compound; symmetry; case; method; remark; result
TiSi2; Fddd, #70; tin dopant on a titanium site (Sn_Ti), with a the shortest axis and c the longest; r2SCAN; not checked against measurements; "formation energy relative to that of Sn's most stable site (extreme Ti-rich limit, where a native defect costs no energy) 4.25 eV; formation energy relative to that of Sn's most stable site (extreme Si-rich limit, where a native defect costs no energy) 0.00 eV; formation energy relative to that of Sn's most stable site (chemical potentials midway between their two extremes) 1.51 eV"
CoSi; P2_13, #198; tin dopant on a cobalt site (Sn_Co); PBEsol; "not checked against measurements; may not be converged with the cell's size"; "formation energy relative to that of Sn's most stable site (extreme Co-rich limit, where a native defect costs no energy) 4.94 eV; formation energy relative to that of Sn's most stable site (extreme Si-rich limit, where a native defect costs no energy) 0.86 eV; formation energy relative to that of Sn's most stable site (chemical potentials midway between their two extremes) 2.90 eV"